Task: estimate the r²SCAN result for W₂MoTe₆ (P3m1, #156) (remark: signs depend on the cell's orientation).
Answer: second-harmonic generation coefficient d22 7.27 pm/V, second-harmonic generation coefficient d33 3.67 pm/V and second-harmonic generation coefficient d31 -1.08 pm/V

Q: What does r2SCAN + spin-orbit coupling give for NdRh₃C (Pm-3m, #221) (remark: The undoped crystal's own electrons and holes change the coefficient by 10 μV/K or more up to 10²¹ per cm³ at 300 K, up to 10²¹ at 600 K and up to 10²¹ at 900 K, and the second set's often at heavier doping and lower temperature too. Those values, of which some even have their sign reversed, hang on the overlap, and on giving electrons and holes the same relaxation time. r2SCAN can close a real gap. In the DFT code and without spin-orbit coupling, HSE06 gives these bands no gap)?
A: The S (undoped, 300 K) is -7 μV/K, the S (undoped, 600 K) is -12 μV/K and the S (undoped, 900 K) is -13 μV/K.